CaCu₂O₂ [I4₁/amd, no. 141] was studied in r2SCAN, where its electronic permittivity by r2SCAN equals 6.05. Within r2SCAN, SiTe₂ [I-42d, no. 122] is found to have an electronic permittivity by r2SCAN of 8.13. Within r2SCAN, NaLi₂As [Fm-3m, no. 225] is found to have an electronic permittivity by r2SCAN of 6.73. InCrNbO₇ [P-3, no. 147] was studied in r2SCAN, where its electronic permittivity by r2SCAN equals 4.18. Ba₂ZrNbO₆ [R-3, no. 148] was studied in r2SCAN, where its electronic permittivity by r2SCAN equals 5.25. Within r2SCAN, Cd3ZnS4 [P-43m] is found to have an electronic permittivity by r2SCAN of 5.51. LiMgGaO₃ [Cmc2₁, no. 36] was studied in r2SCAN, where its electronic permittivity by r2SCAN equals 3.04. Within r2SCAN, ScInAl₂O₆ [P2₁/m, no. 11] is found to have an electronic permittivity by r2SCAN of 4.04. NaCuTe [I4₁md, no. 109] was studied in r2SCAN, where its electronic permittivity by r2SCAN equals 7.58. Within r2SCAN, LiAcMgN₂ [P2/m, no. 10] is found to have an electronic permittivity by r2SCAN of 6.34. ilmenite-type MgGeO₃ [R-3, no. 148] was studied in r2SCAN, where its electronic permittivity by r2SCAN equals 3.36. Within r2SCAN, CaGaAlSiN₄ [P3₁, no. 144] is found to have an electronic permittivity by r2SCAN of 4.79. ordered Cs₀.₅Na₀.₅F [Pnma, no. 62] was studied in r2SCAN, where its electronic permittivity by r2SCAN equals 2.23. Al4B6O15 [R3] was studied in r2SCAN, where its electronic permittivity by r2SCAN equals 2.58. Within r2SCAN, Ba₇Sr₆Hg(O₂)₁₄ [P-1, no. 2] is found to have an electronic permittivity by r2SCAN of 3.38. BaSnAs₂ [C2/c, no. 15] was studied in r2SCAN, where its electronic permittivity by r2SCAN equals 10.16.